A neutral Zn-on-Pt antisite defect (site 3 of 3) in Zn2PdPt5 [#55] (32-site supercell) was studied in r2SCAN, where its average outward breathing displacement of the defect's nearest neighbours equals -0.018 Å and its largest host-atom relaxation distance equals 0.074 Å.